Simulation summary

Formula; System; Theory; Remark; Log10 of the equilibrium fractional coverage by the intact molecule, ignoring reactions (250 °C)
OH-terminated amorphous SiO2 (4.1 OH nm⁻²); (1,3-cyclohexadiene)(p-cymene)ruthenium adsorbed, 1.45 nm² surface unit cell, gas-phase pressure of 10 Pa; transition-state theory on HSE06-D3(BJ)//r2SCAN+rVV10; "not checked against measurements; one patch of a glass that a learned potential made; the slab has a lower form"; -3.0